| Compound | Case | Theory | Remark | Outward kinetic energy left to the SiH once it has escaped (estimated after a recoil of 10.53 eV) [eV] |
|---|---|---|---|---|
| (110)-oriented Si slab with each top Si atom singly terminated by H | recoil ejection of SiH from the surface, kick along the outward normal to the group SiH as a whole, which has 3 Si-Si bonds to the surface and whose Si lies 1.22 Å below the highest atom, 1.25 nm² cell at 0 K | r2SCAN molecular dynamics | not checked against measurements | 0.35 |